Calculated properties

Compound	Space group	Method	Computed blueshift of the absorption onset from the bandgap [eV]	Direct absorption edge (α = 10 μm⁻¹) [eV]	Direct-transition absorption coefficient α(589 nm) [per μm]	Photovoltaic efficiency limit of a 0.5 μm film from direct optical transitions [%]
NiFeV4O12	C2	r2SCAN+U shifted to the HSE06 gap	0.05	3.40	2.4	21.5